Sc6Ni2N [P21/c]
functional: r2SCAN with the coupling to phonons
γ (r2SCAN): 46.89 mJ/(mol K²)

CuCd2(PO4)2 [P-1]
functional: r2SCAN+U
maximum on-site magnetic moment: 0.70 μB
J_s: 0.00 T
ferromagnetic stabilization energy relative to the lowest competing magnetic order: -1 meV per magnetic atom

InSb3Se6 [P21/m]
functional: r2SCAN+rVV10
volume per atom: 27.6 Å3/atom

BiIrS [P213]
functional: strained cells' levels (r2SCAN, without spin-orbit coupling)
DP constant for holes: 2.2 eV

NaZn2GaTe4 [I-42m]
functional: DFT-r2SCAN
r2SCAN-BTE phonon thermal conductivity at room temperature, maximised over all directions: 2.24 W/(m K)

Ca4Ta2O9 [P-3c1]
functional: r2SCAN+rVV10
B_0: 132 GPa

Al2BP3O12 [P63/m]
functional: r2SCANh
static dielectric constant: 5.7

CuGaGeS4 [I-4]
functional: DFT-r2SCAN
electronic part of the relative permittivity (ε_el): 7.05
wavenumber of the lowest optical phonon at the Γ point: 98 cm^-1
maximum zone-center phonon frequency with LO-TO splitting: 406 cm^-1
max. principal static dielectric constant ε_s: 10.3

ScCu3Al2 [P63/mmc], (11-21) surface
functional: DFT-r2SCAN
surface energy σ: 1.65 J/m^2

MgRh6As4 [P-6m2], (20-21)-oriented surface
functional: DFT-r2SCAN
surface energy σ: 1.22 J/m^2

Cd4TeSe3 [P-43m]
functional: strained cells' stresses (r2SCAN+rVV10)
input longitudinal modulus for the AMSET calculation: 69 GPa

GeSe2 [Ibam]
functional: DFT-HSE06
calculated electronic band gap: 1.79 eV
experimental value: GeSe2 (amorphous): optical gap 2.24 eV (298 K, approximate)

Al5Si [P4/mmm]
functional: DFT-r2SCAN
r2SCAN electron-phonon resistivity at room temperature in the lowest-resistivity direction: 4.71 micro-ohm cm
resistivity anisotropy ρ_max/ρ_min (r2SCAN): 1.01
Ziman resistivity ρ_e-ph at T = 77 K (r²SCAN): 0.69 micro-ohm cm
phonon-limited (1/ρ)(dρ/dT) at room temperature from r2SCAN: 0.373 % per K
electron transport lifetime τ_tr at room temperature (Drude model, r2SCAN): 7.6 fs
Drude plasma frequency calculated with r2SCAN: 11.63 eV

GaGeO3 [P-31m]
functional: Boltzmann equation in the hybrid HSE06
anisotropy factor κ_lat(max)/κ_lat(min) at room temperature from the BTE with the HSE06 hybrid functional: 1.88
lowest directional lattice thermal conductivity at room temperature from the Boltzmann transport equation with HSE06: 23.43 W/(m K)
average frequency-normalised phonon broadening at room temperature at the HSE06 level: 1.0 %
average lattice thermal conductivity at room temperature from the Boltzmann transport equation (HSE06): 37.11 W/(m K)

SnP2S6 [R3]
functional: r2SCAN+rVV10
B_0: 25 GPa

La2GeSi2 [Cmcm]
functional: DFT-r2SCAN
modulus of elasticity in shear: 39 GPa
Young's modulus of elasticity: 99 GPa

wurtzite-derived Zn2SbN3 [Cmc21]
functional: DFT-HSE06
lattice thermal conductivity along the a axis at room temperature from the Boltzmann transport equation with HSE06: 29.65 W/(m K)
κ_ph,b (300 K, HSE06 BTE): 34.40 W/(m K)
BTE-predicted c-direction phonon thermal conductivity κ_ph at room temperature in HSE06: 41.54 W/(m K)
cutoff MFP giving half of the total lattice thermal conductivity at room temperature by the BTE with the HSE06 hybrid functional: 227.5 nm
average isotopically pure lattice thermal conductivity at room temperature (BTE, HSE06): 37.21 W/(m K)
four-phonon scattering fraction for heat-carrying phonons at room temperature (BTE, HSE06): 5.7 %

MgMnO4 [Cmcm]
functional: DFT-r2SCAN
formation energy: -1.90 eV/atom

NaLiSe [Pnma]
functional: DFT-HSE06
calculated electronic band gap: 3.55 eV

AgMgGaTe3 [C2221], temperature: 300, mass of: Ag, mass: 63.5
functional: Boltzmann equation in r2SCAN+rVV10, with Ag's mass set to 63.5
wave-like tunneling fraction of the lattice thermal conductivity at room temperature from the Boltzmann transport equation in r2SCAN with the mass of one element altered: 3.96 %
four-phonon contribution to the total scattering rate of heat-carrying phonons at room temperature with one element's mass modified (BTE, r2SCAN): 22.2 %
mean free path above which phonons carry half of the heat at room temperature (Boltzmann transport equation, r²SCAN, altered mass for one element): 91.8 nm
κ_L along a at room temperature (BTE, r2SCAN, one element's mass modified): 2.53 W/(m K)
b-axis lattice thermal conductivity at room temperature (BTE, r2SCAN) with the atomic mass of one element changed: 2.09 W/(m K)
phonon thermal conductivity in the c direction at room temperature from the BTE with r2SCAN force constants and one element assigned a different mass: 2.83 W/(m K)

Mg4VO5 [R-3m], temperature: 300
functional: Boltzmann equation in PET-OMat, on a structure that the potential relaxed and DFT didn't
average phonon linewidth-to-frequency ratio at room temperature from the Boltzmann transport equation with a machine-learned interatomic potential: 0.97 %
κ_C/(κ_P + κ_C) at room temperature (phonon BTE, ML potential): 3.34 %
fraction of the scattering of heat-carrying phonons arising from four-phonon (4ph) processes at room temperature in a Boltzmann transport calculation with a machine learning interatomic potential (MLIP): 10.7 %
Λ at κ_cum/κ_L = 0.5 (MLP-based phonon BTE, 300 K): 16.9 nm

SrLaMnNbO6 [Pc]
functional: DFT-r2SCAN
formation energy: -3.12 eV/atom

Ca3MnO4 [C2/m]
functional: DFT-HSE06
remark: without scattering by spins
lattice thermal conductivity along the a axis at room temperature from the Boltzmann transport equation with HSE06: 4.08 W/(m K)
κ_ph,b (300 K, HSE06 BTE): 5.17 W/(m K)
BTE-predicted c-direction phonon thermal conductivity κ_ph at room temperature in HSE06: 3.74 W/(m K)
average isotopically pure lattice thermal conductivity at room temperature (BTE, HSE06): 4.36 W/(m K)
κ_L along the highest-κ_L direction (BTE, HSE06, 300 K): 5.17 W/(m K)

CdAlSbS [Cc]
functional: HSE06, on the structure from r2SCAN+rVV10
ion-clamped dielectric constant from the HSE06 hybrid functional: 7.88

V6O11 [P-1]
functional: DFT-r2SCAN
net magnetic moment μ: 0.47 Bohr magnetons per atom

BaAl(BO3)F2 [P-62c]
functional: DFT-r2SCAN
modulus of elasticity in shear: 43 GPa
Young's modulus of elasticity: 109 GPa

Cu3CdO4 [Pm-3n]
functional: r2SCAN+U
modulus of elasticity in shear: 52 GPa
Young's modulus of elasticity: 143 GPa

AgCd2BS4 [Pmn21]
functional: DFT-r2SCAN
modulus of elasticity in shear: 24 GPa
Young's modulus of elasticity: 63 GPa

ZrIrSb [F-43m]
functional: DFT-r2SCAN
volume per atom: 21.1 Å3/atom

TaAu4 [I4/m]
functional: DFT-r2SCAN
volume per atom: 17.3 Å3/atom

MgZnSi2P4 [I-4]
functional: G₀W₀@r2SCAN (with r2SCAN's spin-orbit coupling added)
calculated lowest direct energy gap at the G0W0 level including spin–orbit interaction: 2.22 eV
calculated G₀W₀+SOC gap difference E_g(direct) − E_g(fundamental): 0.00 eV

MgGaAlTe4 [I-4]
functional: DFT-r2SCAN
electron band mass: 0.41 mₑ